With r2SCAN+rVV10, we obtain for C24H22CuN4O4 (P-1, No. 2) an average Bader charge of N of -0.87 e, an average Bader charge of H of 0.06 e, an average Bader charge of Cu of 1.24 e, an average Bader charge of C of 0.24 e and an average Bader charge of O of -1.20 e.